DFT results

With revM11, we obtain for Cd2Sc3InO8 (R-3m) (-3.6% biaxial strain in the (0001) plane, other dimensions held) a calculated band-gap energy of 9.97 eV. Calculations on ScInS3 (P2_1/m) (+0.75% [010] uniaxial strain) with optB86b-vdW yield a calculated band-gap energy of 1.69 eV.